Compound  Symmetry  Theory  Volume [Å³ per atom]
CaMgLa4Se3S3  #10  r²SCAN  25